{"formula": "an O vacancy near the interface of GeO2 on Ge(001)", "case": "2.5 Å into the amorphous GeO2 from interface 2, at a site bonded to 2 Ge", "xc": "r2SCAN", "remark": "one site in one model; one charge is only metastable; not converged with the cell's size; the same calculation in HSE06 missed its lab check", "(+2/+1) charge transition level above the Ge VBM [eV]": -1.13, "(+1/0) charge transition level above the Ge VBM [eV]": -0.91}